When orthorhombic Ho2TiO5 (Pnma) is calculated with HSE06 (remark: 4f levels left out), the theoretical energy gap is 5.2 eV.

When cubic spinel zinc germanate (Fd-3m) is calculated with HSE06, the theoretical energy gap is 3.5 eV. When Zn2GeO4 (willemite, R-3) is measured, the band gap is 4.6 eV.

When wurtzite GaAs (P63mc) is calculated with HSE06, the theoretical energy gap is 1.4 eV. In the lab, GaAs (phase not stated) shows a band gap of 1.43 eV (low-temperature grown).

When monoclinic InTeI (P2_1/c) is calculated with DD-r²SCANH with spin-orbit coupling, the theoretical energy gap is 2.5 eV.

When rhombohedral W2ReFe2 (R-3m) is calculated with r2SCAN, the theoretical energy gap is 0.0 eV.

When orthorhombic TlInI2 (Amm2) is calculated with HSE06+D3, the theoretical energy gap is 1.9 eV.

We ran HSE06 on tetragonal CuGaSi2As4 (P-42c) and found that its theoretical energy gap is 0.7 eV.

When orthorhombic PZO is calculated with DD-r²SCANH with spin-orbit coupling, the theoretical energy gap is 4.1 eV.

We ran HSE06 on NaMoO3F (P21/m) and found that its theoretical energy gap is 5.0 eV.

We ran GW (G₀W₀@r²SCAN) on orthorhombic Na3PSe2S2 (Fmm2) and found that its theoretical energy gap is 3.5 eV.

When cubic Nb4ReRu3 (Im-3m) is calculated with r2SCAN, the theoretical energy gap is 0.0 eV.

When rhombohedral PbMgF6 (R-3) is calculated with HSE06, the theoretical energy gap is 5.4 eV.

We ran GW (G₀W₀@r²SCAN) on rhombohedral BaCa3Zr4O12 (R3) and found that its theoretical energy gap is 6.3 eV.

When tetragonal P4O6S4 (I-4c2) (start: r²SCAN) is calculated with GW (G₀W₀@r²SCAN), the theoretical energy gap is 6.9 eV.

We ran r²SCAN+D4 on LaCuOI2 (P4/nmm) and found that its theoretical energy gap is 2.1 eV.

When orthorhombic Cs2NiAs2 (Cmcm) is calculated with HSE06, the theoretical energy gap is 0.0 eV.

When orthorhombic ZnAlSbSe (Pmn2_1) is calculated with DD-RSH-CAM with spin-orbit coupling, the theoretical energy gap is 1.8 eV.

We ran HSE06 on monoclinic K3SbSe3S (Cc) and found that its theoretical energy gap is 2.5 eV.

When hexagonal Li3HSe (P6_3/mmc) is calculated with HSE06, the theoretical energy gap is 4.7 eV.

We ran HSE06 on orthorhombic ReO2N (Cmcm) and found that its theoretical energy gap is 1.8 eV.

We ran r2SCAN on rhombohedral LiSn(CN2)N (R3m) and found that its theoretical energy gap is 2.9 eV.

When monoclinic CsSbO2 (C2/c) is calculated with DD-RSH-CAM with spin-orbit coupling, the theoretical energy gap is 4.7 eV.

We ran HSE06 on triclinic LiZnI7 (P1) and found that its theoretical energy gap is 2.0 eV.

We ran PBEsol on tetragonal Ca2Al5Si (P4/mmm) and found that its theoretical energy gap is 0.0 eV.